Calculated properties

NiAg₃Br₈ (space group C2/m) / r²SCAN+U+rVV10 / nearest neighbours (Ni–Br) 2.53 Å / nearest neighbours (Ag–Br) 2.58 Å
HfBa₂Se₂S₂ (space group I4/mmm), V_S center / HSE06 (remark: further charges may be stable) / transition level above valence band (+2/+1) 1.38 eV / transition level below conduction band (+2/+1) 0.03 eV / transition level above valence band (+1/0) 1.41 eV / transition level below conduction band (+1/0) 0.00 eV
La₄GeAsSe₂ (space group P2/m), (10-1) slab, top layer La₂GeSe, then La₂AsSe / r²SCAN+rVV10 / work function 3.0 eV
RuPS (space group P21/c), interstitial H / r²SCAN with HSE06 band edges / transition level above valence band (+1/0) 1.06 eV / transition level below conduction band (+1/0) 0.17 eV / transition level above valence band (0/-1) 1.17 eV / transition level below conduction band (0/-1) 0.06 eV
Ti₂Gd₂O₇ (space group Cmc2₁), (100) slab, top layer Ti2Gd2O7, then Ti2Gd2O7 / r²SCAN / surface energy 1.3 J/m2
Nd(NH₂SO₃)₃·2H₂O (space group P-1), (01-1) slab, top layer O (out of HO), then H, H (out of HO) and HSO / r²SCAN+rVV10 / surface energy 0.4 J/m2
Ti₃O₃N₂ (space group Cm), F_O center, site 2a at 0.91 0 0.56, in equilibrium with the phases into which the crystal would decompose / r²SCAN with HSE06 band edges / formation energy with Fermi level in mid gap -0.55 eV
NiSc₃Y₃Te₂ (space group P-62m), (11-20) slab, top layer 2 Sc, then NiTe₂ / r²SCAN / work function 2.9 eV
ZrO₂ (space group Pca2₁), W_Zr center / HSE06 (remark: further charges may be stable) / emission width at 300 K (hole capture at charge +1) 0.66 eV
Sr2ZnSbN (space group P21/m), (100) surface, ending in N over 2 Sr, from the bulk band edges / r²SCAN+rVV10 / ionization energy 2.2 eV
CdZn4Te4Se (space group Imm2), (100) surface, ending in CdZn4Te4Se over CdZn4Te4Se, from the bulk band edges / HSE06 / ionization energy 5.7 eV
La6SnP4 (space group Cmcm), (010) surface, ending in 2 La over LaSn / r²SCAN+rVV10 / outer atoms move out from slab middle (La) -0.17 Å
ordered Sr₀.₂₅Ca₀.₇₅HfO₃ (space group Pm), V_Ca center, site 1b at 0.5 0.5 0.41 / HSE06 / transition level above valence band (+2/-2) 1.23 eV / transition level below conduction band (+2/-2) 4.84 eV
SnTiO₄ (space group I4₁md), V_O center, site 8b at 0 0.2 0.24, in the growth that favours it most / r²SCAN with HSE06 band edges (remark: further charges may be stable) / formation energy with Fermi level in mid gap -0.18 eV
C₁₄H₁₆Ag₂F₆N₆O₈S₂ (space group C2/m), (100) slab, top layer 2 H, then 2 C and ON₂ / r²SCAN+rVV10 / outer atoms move out from slab middle (H) -0.02 Å
VSrI₄ (space group C2/m) / r²SCAN+U+rVV10 / calculated band gap 2.8 eV
Fe₄YGe₂ (space group P4₂/mnm), (001) slab, top layer Fe4YGe2, then Fe4YGe2 / r²SCAN / moment within spheres of topmost atoms (Fe) 2.88 μB
beta-Si₃N₄ (space group P6₃/m), V_N center, site 2c at 1/3 2/3 0.25 / r²SCAN with HSE06 band edges (remark: further charges may be stable) / emission width at 300 K (electron capture at charge +1) 0.71 eV
ordered Mg₀.₅Cd₀.₂₅Zn₀.₂₅Se (space group I-42m), Ce_Cd center / r²SCAN+rVV10 with HSE06 band edges (remark: further charges may be stable) / unpaired electrons (charge +1) 1
Cu₂CaS₂ (space group P-3m1) / r²SCAN / nearest neighbours (Cu–S) 2.37 Å / nearest neighbours (Ca–S) 2.81 Å
chalcopyrite BeSiN2 (space group I-42d), N on Si's site / HSE06 / transition level above valence band (+1/0) 2.97 eV / transition level below conduction band (+1/0) 1.90 eV / transition level above valence band (0/-1) 3.61 eV / transition level below conduction band (0/-1) 1.25 eV
Si₂CN₄ (space group Aea2), N_Si center / HSE06 / zero phonon line (electron capture at charge 0) 3.33 eV / relaxation energy (electron capture at charge 0) 1.43 eV / mean phonon energy (electron capture at charge 0) 83 meV / lower bound on the Huang Rhys factor (electron capture at charge 0) 17.3 / classical barrier to nonradiative capture (electron capture at charge 0) 0.63 eV / emission peak if radiative (electron capture at charge 0) 1.90 eV
P₂S₇ (space group P2₁/c), (110) slab, top layer S (out of PS), then S, S, P (out of PS) and S, from the bulk band edges / r²SCAN+rVV10 / ionization energy 6.5 eV
4H-SiC (space group P63mc), B on Si's site next to interstitial F / HSE06 (remark: B_Si–F_i can rearrange into a lower defect) / transition level above valence band (0/-2) 2.21 eV / transition level below conduction band (0/-2) 0.93 eV
CsSbF₆ (space group R-3), Mo_Sb center / r²SCAN with HSE06 band edges / unpaired electrons (charge +1) 0.00 / unpaired electrons (charge 0) 1 / unpaired electrons (charge -1) 2
CrO (space group Cccm), (111) slab, top layer O, then 2 Cr, from the bulk band edges / HSE06 / electron affinity 2.6 eV
AlGaZn₃Se₆ (space group R3), Al_Ga center, in the growth that favours it most / r²SCAN with HSE06 band edges / formation energy with Fermi level in mid gap -0.02 eV
CdZnGe2P4 (space group I-4), C on P's site / DD-RSH-CAM (remark: further charges may be stable) / transition level above valence band (+1/-1) 0.05 eV / transition level below conduction band (+1/-1) 1.86 eV
ilmenite-type TiZnO₃ (space group R-3), Nb_Ti center / HSE06 / emission width at 300 K (hole capture at charge 0) 0.70 eV
Sc4TeS2 (space group Cmcm), (100) surface, ending in Sc4TeS2 over Sc4TeS2 / r²SCAN / work function 3.2 eV
WRb₂O₄ (space group C2/m), Hᵢ center / HSE06 / transition level above valence band (+1/-1) 4.33 eV / transition level below conduction band (+1/-1) 1.84 eV
ZnY₂S₄ (space group Pnma), V_Y center, site 4c at 0.23 0.25 0.49 / r²SCAN with HSE06 band edges / transition level above valence band (+1/-2) 1.19 eV / transition level below conduction band (+1/-2) 2.19 eV / transition level above valence band (-2/-3) 1.46 eV / transition level below conduction band (-2/-3) 1.93 eV